DFT results

r2SCAN meta-GGA gives the C54 TiSi2 (011) twin boundary with Sn substituting for Ti (0.88 at./nm² of solute, a < b < c) (remark: not checked against measurements) a segregation energy from the same sort of site in bulk TiSi2 (negative if bound) at the most stable site of -0.84 eV.
HSE06 hybrid DFT gives the Li–C complex (Li_i–C_O) in monoclinic HfO2 (charge 0, spin 1/2, on the O site with 4 Hf at a mean 2.20 Å, about C1 symmetry, nucleus: O with 3 Hf at 2.07 to 2.17 Å and 1 Li at 2.08 Å, 2.79 Å from the atom with the most spin) a local p-channel spin population (PAW-sphere projection) of 0.014 electrons.